First-principles data

According to r2SCAN+rVV10, P6/mmm La10Si8O3(10-10) on Im-3m W(110) has a work of separation of 3.17 J/m², a shortest distance across of 2.47 Å and a contact potential of -2.00 eV. According to r2SCAN+rVV10, P41212 MgAs4(101) on I-42d CuInSe2(103) has a work of separation of 0.729 J/m², a shortest distance across of 2.40 Å and an interface dipole of -0.620 eV. At the r2SCAN+rVV10 level, the In(001)/Zr2Se(100) interface shows a work of separation of 1.53 J/m², a shortest distance across of 2.97 Å and a contact potential of 0.0744 eV. At the r2SCAN+rVV10 level, the Mo2N(001)/CoO(100) interface shows a shortest distance across of 2.09 Å and an interface dipole of 0.551 eV. According to a dielectric-dependent hybrid + SOC, the β-Al0.25Ga1.75O3/β-Ga2O3 heterojunction (substrate: β-Ga2O3(−201)) has an electron barrier from the first layer into the second of -0.151 eV, a calculated first layer's gap of 5.25 eV and a calculated second layer's gap of 5.05 eV. According to r2SCAN+rVV10, the Ag(111)/TiC(110) interface has a spacing of 2.12 Å. According to r2SCAN+rVV10, the Cu(100)/AgCu2PS4(010) interface has a shortest distance across of 2.25 Å and an interface dipole of 0.0577 eV. According to r2SCAN+rVV10, P3121 Te(10-10) on P2/c InTaO4(110) has a work of separation of 0.388 J/m², a shortest distance across of 2.73 Å and an interface dipole of -0.615 eV. According to r2SCAN+rVV10, Pm-3m LaAlO3(110) on F-43m InSb(110) has a work of separation of 0.619 J/m², a shortest distance across of 2.06 Å and an interface dipole of -0.370 eV. According to r2SCAN+rVV10, the Cu2SiSe3(010)/Na3PaF8(110) interface has a work of separation of 0.675 J/m², a shortest distance across of 1.63 Å and an interface dipole of 1.38 eV. At the HSE06 with r2SCAN's spin-orbit shift level, a SrFI/PdS2 heterobilayer shows a calculated lower sheet's gap of 2.21 eV and a calculated upper sheet's gap of 5.42 eV. According to r2SCAN+rVV10, P-62m CaAgAs(10-10) on Fm-3m GeTe(111) has a work of separation of 1.25 J/m², a shortest distance across of 2.80 Å and an interface dipole of -1.69 eV. At the DFT-r2SCAN level, MnNi2 [#141] shows a strain at the best simple match to Si(111) of 10.0 %. According to r2SCAN+rVV10, I4/mcm TlInSe2(110) on Imma MgB7(001) has a work of separation of 1.32 J/m², a shortest distance across of 2.01 Å and an interface dipole of -0.562 eV. At the r2SCAN+rVV10 level, the Ni(111)/MoSe2(0001) interface shows a shortest distance across of 2.27 Å and an interface dipole of 0.262 eV. At the r2SCAN+rVV10 level, the In(101)/PtGe2(110) interface, fit 2 shows a work of separation of 1.23 J/m², a shortest distance across of 2.72 Å and a contact potential of -0.505 eV.